Q: What does DFT (r2SCAN) give for Ag₂AlMg₃ [P4/mmm, no. 123]?
A: The L* is 94, the CIE 1976 a* coordinate is 0.00, the CIELAB b* is 2 and the CIELAB chroma is 2.

Task: estimate the DFT (r2SCAN) result for ZrCo2SiB [I4mm].
Answer: L* 75, CIE 1976 a* coordinate 2, CIELAB b* 5 and CIELAB chroma 6

Task: estimate the DFT (r2SCAN) result for Li₄Pd₃Si [R32, no. 155].
Answer: L* 77, CIE 1976 a* coordinate 1, CIELAB b* 0.00 and CIELAB chroma 1

Task: estimate the DFT (r2SCAN) result for Ca₆InMg [I4/mmm, no. 139].
Answer: L* 82, CIE 1976 a* coordinate 7, CIELAB b* 13 and CIELAB chroma 15

Q: What does DFT (r2SCAN) give for AuNNi₃ [Cmmm, no. 65]?
A: The L* is 72, the CIE 1976 a* coordinate is 3, the CIELAB b* is 2 and the CIELAB chroma is 4.

Task: estimate the r2SCAN+rVV10 result for Pd₂Sb₄Sr₃ [C2/m, no. 12].
Answer: L* 71, CIE 1976 a* coordinate 2, CIELAB b* 1 and CIELAB chroma 2

Q: What does DFT (r2SCAN) give for Al₁₂IrSc₄ [Im3̄m, no. 229]?
A: The L* is 81, the CIE 1976 a* coordinate is -3, the CIELAB b* is 2 and the CIELAB chroma is 4.

Q: What does DFT (r2SCAN) give for L12 Cu3Al [Pm-3m]?
A: The L* is 75, the CIE 1976 a* coordinate is 31, the CIELAB b* is -2 and the CIELAB chroma is 31.

Q: What does DFT (r2SCAN) give for Sr2CaAu4Zn3 [P-4m2]?
A: The L* is 85, the CIE 1976 a* coordinate is 2, the CIELAB b* is 2 and the CIELAB chroma is 2.

Q: What does DFT (r2SCAN) give for Au₃IrSc₄ [P4/mmm, no. 123]?
A: The L* is 66, the CIE 1976 a* coordinate is 14, the CIELAB b* is 11 and the CIELAB chroma is 18.

Q: What does DFT (r2SCAN) give for Sc4C2SbTe [P-6m2]?
A: The L* is 72, the CIE 1976 a* coordinate is -5, the CIELAB b* is 7 and the CIELAB chroma is 8.

Q: What does DFT (r2SCAN) give for Cu₂GaPd₄Sr [R3̄m, no. 166]?
A: The L* is 79, the CIE 1976 a* coordinate is 0.00, the CIELAB b* is 4 and the CIELAB chroma is 4.

Task: estimate the DFT (r2SCAN) result for AlAu₂CaMg [I4̄m2, no. 119].
Answer: L* 89, CIE 1976 a* coordinate 1, CIELAB b* 9 and CIELAB chroma 9

Task: estimate the DFT (r2SCAN) result for Fe₅Ni₂ [I4/mmm, no. 139].
Answer: L* 81, CIE 1976 a* coordinate 0.00, CIELAB b* 4 and CIELAB chroma 4

Task: estimate the DFT (r2SCAN) result for AlMg₂Y [F4̄3m, no. 216].
Answer: L* 81, CIE 1976 a* coordinate 1, CIELAB b* -5 and CIELAB chroma 5

Task: estimate the DFT (r2SCAN) result for In₅Mg [P6̄m2, no. 187].
Answer: L* 97, CIE 1976 a* coordinate 0.00, CIELAB b* 0.00 and CIELAB chroma 0.00

Task: estimate the DFT (r2SCAN) result for CoFeHfZr [F4̄3m, no. 216].
Answer: L* 77, CIE 1976 a* coordinate 0.00, CIELAB b* 1 and CIELAB chroma 1

Q: What does DFT (r2SCAN) give for Au₂In₂Rb [C2/m, no. 12]?
A: The L* is 79, the CIE 1976 a* coordinate is 3, the CIELAB b* is 2 and the CIELAB chroma is 4.

Task: estimate the DFT (r2SCAN) result for Al₂Ga₇Mg₂ [P1̄, no. 2].
Answer: L* 91, CIE 1976 a* coordinate -1, CIELAB b* -1 and CIELAB chroma 1

Q: What does DFT (r2SCAN) give for Ba₂O₆ScSn [Fm3̄m, no. 225]?
A: The L* is 29, the CIE 1976 a* coordinate is -4, the CIELAB b* is -10 and the CIELAB chroma is 11.

Task: estimate the DFT (r2SCAN) result for OsPtSc₂ [Fm3̄m, no. 225].
Answer: L* 75, CIE 1976 a* coordinate 9, CIELAB b* 11 and CIELAB chroma 14

Q: What does DFT (r2SCAN) give for AlCuGaNb [Pmmm, no. 47]?
A: The L* is 73, the CIE 1976 a* coordinate is 0.00, the CIELAB b* is 1 and the CIELAB chroma is 1.

Task: estimate the DFT (r2SCAN) result for BaGePd₂ [R3̄m, no. 166].
Answer: L* 76, CIE 1976 a* coordinate -6, CIELAB b* 6 and CIELAB chroma 8

Task: estimate the DFT (r2SCAN) result for YMgGa3 [I-4m2].
Answer: L* 81, CIE 1976 a* coordinate -3, CIELAB b* 6 and CIELAB chroma 6